First-principles data

Q: What does PBE linear response, Monte Carlo give for Fe$_{3}$Rh (Fm-3m) (transition: Curie)?
A: The linear-response Curie temperature T$_{C}$ is 1086 K.

Task: estimate the PBE result for Ag$_{2}$TeS$_{4}$ (C2).
Answer: calculated direct gap E$_{g}$^dir 1.76 eV

Task: estimate the r2SCAN result for Li$_{3}$BAs$_{2}$Se$_{8}$ (P1).
Answer: average volume per atom 24.5 Å³/atom

Q: What does r2SCAN give for Cr3Si-type Ta$_{3}$Pt?
A: The shear modulus G is 109 GPa and the elastic modulus is 283 GPa.

Q: What does r2SCAN+U give for LiTiVO$_{4}$ (Pmn2$_{1}$)?
A: The net magnetization is 0.00 μB/atom.

Task: estimate the HSE06 result for Li3ScO2(N3)2 (C2/m).
Answer: calculated energy band gap 4.70 eV

Task: estimate the HSE06 result for KXeTeF$_{7}$ (Cmcm).
Answer: calculated energy band gap 3.81 eV

Q: What does r2SCAN give for copper monoxide (I4/mmm)?
A: The net magnetization is 0.00 μB/atom.